otherwise H-saturated Si(110) surface, band of the rock of SiH2 bonded to Cl and Ge (one mode per cell) at the reacting site after the step SiH2Cl2(g) → SiH2Cl* + Cl* (at two bonded surface atoms (bare Ge and bare Ge)), supercell cross-section 1.3 nm² by r2SCAN+rVV10 (remark: the product may have lower forms) => vibrational frequency in the harmonic approximation 488 cm-1, harmonic frequency with H replaced by D 372 cm-1
(101) surface of α-cristobalite SiO$_2$ with 4.9 Q³ silanols/nm², band of the O-H stretch of hydrogen-bonded OH bonded to Si (one mode per cell) at the reacting site after the step O-HfCl3* + N2H4 → O-HfCl2(NHNH2)* + HCl (earlier: HfCl4 binds at O-H and loses Cl as HCl), supercell cross-section 1.6 nm² by rev-vdW-DF2 (remark: such values missed their lab check in r2SCAN+rVV10; the product may have lower forms) => vibrational frequency in the harmonic approximation 3137 cm-1
β-Si$_3$N$_4$(0001) surface terminated with 6.0 NH$_2$ and 6.0 NH per nm², band of the symmetric N-H stretch of hydrogen-bonded NH2 bonded to Si (one mode per cell) at the reacting site after the step Mo(CO)6 → Mo(CO)5* + CO, supercell cross-section 1.5 nm² by r2SCAN+rVV10 (remark: such values missed their lab check in r2SCAN+rVV10; the product may have lower forms) => vibrational frequency in the harmonic approximation 3511 cm-1, harmonic frequency with H replaced by D 2539 cm-1
hydroxylated m-HfO$_2$(001) with 7.6 bridging OH/nm², band of the O-H stretch of OH bonded to three Hf (one mode per cell) at the reacting site after the step O-H* + HfCl4 → O-HfCl3* + HCl, supercell cross-section 1.1 nm² by rev-vdW-DF2 (remark: such values missed their lab check in r2SCAN+rVV10; the product may have lower forms) => vibrational frequency in the harmonic approximation 3613 cm-1